First-principles data

At the DFT-r2SCAN level, nickel interstitial at the extrinsic Frank partial in cubic silicon (Si) in Fd-3m (Burgers vector 1/3⟨111⟩, line along ⟨110⟩, fault plane (111), core structure: 5/7 ring, with every atom fourfold, one defect per 15.4 Å of line) (remark: this method missed its lab check) shows a defect–dislocation binding energy for q = 0, positive for attraction of 0.79 eV.
According to rev-vdW-DF2//r2SCAN+rVV10, the reaction BuSH → SBu* + H* (by S-H scission; BuSH = butanethiol) on hydroxylated wurtzite ZnO(0001), with 5.6 bridging OH per nm² (1.08 nm² cell) (remark: not checked against measurements; other bonds change too; the polar slab has an unscreened field) has a ΔE_r for forming the adsorbed products from the non-interacting reactants of -1.78 eV.
At the ωB97M-V//ωB97X-D3(BJ) level, the gas-phase ion-pair formation e⁻ + C4F10 → n-C4F9⁺ + F⁻ + e⁻ (parent molecule: decafluorobutane) (remark: not checked against measurements) shows a 0 K thermochemical limit for the reaction of 10.83 eV.
At the PBE0-D3(BJ)//ωB97X-D3(BJ) level, the gas-phase dissociative ionization e⁻ + SiMeBr2 → SiMeBr⁺ + Br + 2 e⁻ (remark: not checked against measurements) shows a 0 K thermochemical limit for the reaction of 11.16 eV.
At the PBEsol ΔSCF on r2SCAN+rVV10 geometries level, a surface Co atom (bonded to 7 Si, and to Cl and Mo of the adsorbate; 0.4 Å below the adsorbate-free surface's top heavy atom) beside reacted MoCl5 (split into Cl3Mo (on Co and Si), Cl (on Co and Si) and Cl (on Si)) on adsorbate-free CoSi2(111) cut to expose an intact Si-Co-Si sandwich layer (coverage 0.91 per nm²) (remark: its lab check passed, but had no case like this; other products may be lower) shows a binding energy offset of the cobalt 2p3/2 photoemission peak from the substrate's own peak of -0.15 eV.
At the PBE0-D3(BJ)//ωB97X-D3(BJ) level, the gas-phase protolysis SnCl4 + N2H4 → Sn(NH2NH)Cl3 + HCl shows a ΔH_r(T = 298 K) of 65.7 kJ/mol.
According to harmonic transition-state theory on optB88-vdW//rev-vdW-DF2, the dissociation of adsorbed BCl2 into adsorbed BCl and Cl on B-precovered Mo(110) (23.2 B atoms per nm²) (1.12 nm² cell) (remark: the same calculation in rev-vdW-DF2 missed its lab check on clean surfaces' barriers) has a lg(k_fwd/s⁻¹) at 200 °C of 9.3, a lg(k_fwd/s⁻¹) at 300 °C of 9.8, a lg(k_fwd/s⁻¹) at 400 °C of 10.2 and a log10 of the backward rate constant in site⁻¹ s⁻¹ at 300 °C and unit coverages of 4.7.
At the r2SCAN+rVV10 level, a free-standing (001) film of 6 cation layers cut from antipolar orthorhombic (Pbca) HfO2 (indexed on a 10.0 × 5.2 × 5.0 Å cell, at -1.5% biaxial strain, bare) (remark: not checked against measurements) shows an in-plane stress σ along the 5.14 Å cell vector (bulk reference at the same strain, + tensile, − compressive) of -8.86 GPa, a σ_22 for bulk material strained to match the film (axis 2 in-plane and perpendicular to the 5.14 Å cell edge, tension positive) of -7.39 GPa, an unsigned in-plane shear stress of the strain-matched bulk in the direction of the 5.14 Å cell edge of 0.01 GPa, a surface stress f_xx (x along the 5.14 Å cell edge, tensile > 0) of -0.71 N/m, a τ_⊥ (surface stress normal to the 5.14 Å cell edge, tension positive) of 2.41 N/m and a magnitude of the shear component of the surface stress along the 5.14 Å axis of 0.01 N/m.
According to r2SCAN+rVV10, a Si atom (bonded to 2 N and 2 C) of intact adsorbed SiMe2(NMe2)2 on bare Cu(111) (coverage 1.14 per nm²) has a r(Si-N) of 1.78 Å, a Si-C bond length (min) of 1.86 Å, a longest Si–C bond length of 1.87 Å and a z coordinate relative to the highest non-hydrogen atom of the slab without adsorbate of 3.3 Å.
At the r2SCAN with semicore states level, a Ga atom (bonded to 5 O at 1.89 to 2.00 Å) in indium gallium oxide (amorphous, 3 In per 1 Ga) (defect-free, quenched sample 1) (remark: such values missed their lab check; a learned potential made the glass; the sign means little, as η is near 1) shows a ⁷¹Ga C_Q of 25.8 MHz.
At the HSE06 ΔSCF on r2SCAN+rVV10 geometries level, a Hf atom (in Cl3Hf; bonded to 3 Cl, and to 2 O of the surface) of the adsorbed product of the step O-H* + HfCl4 → O-HfCl3* + HCl on amorphous SiO2 with 4.1 OH per nm² (coverage 0.69 per nm²) (remark: its lab check passed, but had no case like this; one small patch, and a learned potential made the glass; the surface is metastable, as it has a lower form; its calibration, in a metal, may not carry over; the product may have lower forms; less sure for a transition metal in a compound) shows a Hf 4f7/2 core-level binding energy (CLBE, from the surface's pre-adsorption vacuum level, aligned to one measured peak) of 23.23 eV.
According to DFT-HSE06, O on P's site in zinc-blende InP in F-43m (charge 0, spin 1/2, about Td symmetry, nucleus: P with 4 In at 2.55 to 2.58 Å, 4.09 Å from the atom with the most spin, mean of 12 alike) (remark: the isotropic part lacks core polarization) has a ³¹P principal hyperfine coupling constant (smallest in magnitude) of 43.8 MHz, an intermediate-magnitude principal value of the ³¹P hyperfine tensor of 44.7 MHz and a strongest principal phosphorus-31 hyperfine coupling of 62.1 MHz.